Calculated properties

Calculations on LaBi2 in Cmce with GGA-PBEsol (remark: doubtful) yield a density of states within about 0.4 eV of the Fermi level of 0.452 states/eV per atom.

Measurements on GaN (hexagonal, P63mc) at ambient pressure find a bulk modulus of 188 GPa. With GFN1-xTB (tight binding), we obtain for zinc-blende GaN in F-43m (at 4 GPa) a bulk modulus of 115 GPa.

Calculations on Y3In2Al2GaN8 in Cm (+2.4% uniaxial strain along [100]) with PBE0+D3(BJ) yield a theoretical smallest direct gap of 3.162 eV.

In the lab, Co (P63/mmc) shows a saturation moment per atom of 1.72 μB (from saturation magnetisation). Calculations on Co in Fmmm with GGA-PBE (remark: not the ground state) yield a net magnetic moment of 0.0 μB/atom.

Calculations on Cd5HgS6 in Cm (+1% isotropic strain within the (001) plane) with GGA-PBEsol yield a volume of 25 Å³/atom.

Calculations on Ga2NAs in R3m with r²SCAN yield a theoretical band gap of 0.0 eV.

With GGA-PBE, we obtain for ordered SnS0.5Se0.5 in R-3m (in the Pb2SSe lattice) a bulk modulus of 36 GPa.

Calculations on ordered PbSn4Se2.5Te2.5 in Cm with r²SCAN (remark: doubtful: the gap is so narrow that the bands may be inverted) yield a hole mass (harmonic mean over directions) of 0.197 m_e.